Crystal & Symmetry & Case & Method & Electronic DOS in a window of about ±0.2 eV centered on the Fermi energy [states/eV per atom] & Strain energy per atom [meV per atom] & Half-trace of the in-plane stress tensor (compression negative) [GPa] \\
\hline
Hf$_2$CAs & No. 194 & biaxial ε$_∥$ = -1%, (0001) plane & PBEsol+SOC & 0.594 & 2.729 & -2.537 \\